| Formula | Symmetry | System | Functional | Result |
|---|---|---|---|---|
| NpCuSe2 | P21/c, No. 14 | - | DFT (PBEsol) | E_form -0.7 eV atom⁻¹ |
| La2Pt2O7 | Fd-3m, No. 227 | - | r2SCAN+rVV10 | computed electronic band gap 1.3 eV |
| NaSeO4 | P-1, No. 2 | - | DFT (PBEsol) | a-axis length 5.050 Å; unit cell dimension b 5.815 Å; lattice parameter c 6.300 Å; ρ 3.190 g/cc; average nearest-neighbor distance 1.732 Å |
| KBaAs | P-62m, No. 189 | on the lattice of KBaSb | MS2 | electron effective mass m* 0.15 m0 |
| CsPO2 | P3121, No. 152 | - | HSE06 hybrid DFT | computed minimum direct energy gap 4.477 eV; harmonic average of the effective mass of holes over crystal directions 1.492 m0 |
| Ba8LaYSe10 | P4, No. 75 | - | r2SCAN meta-GGA | E_form -2.3 eV atom⁻¹ |
| CaYAg2Sn2 | P-3m1, No. 164 | - | PET-MAD-S 1.6 (machine-learned potential) | shear modulus (VRH average) 33.75 GPa; isotropic Young's modulus in the Voigt–Reuss–Hill (VRH) scheme 83.44 GPa; elastic constant C11 136.7 GPa; elastic constant C12 44.67 GPa; elastic constant C13 27.53 GPa; elastic constant C33 55.19 GPa |
| CuAlSiTe4 | I-4, No. 82 | - | mTASK | computed electronic band gap 1.9 eV |